α-potassium bifluoride [I4/mcm, tetragonal], (100) facet, 8.4 Å thick layer by DFT-PBEsol → surface formation energy 0.2 J m⁻²
VFe [Pm-3m, cubic], (110) facet, 8.0 Å thick layer by DFT-PBEsol → surface formation energy 2.7 J m⁻²